As2PN5 (Cm) by GGA-PBEsol -> mean electron mass 0.33 m_e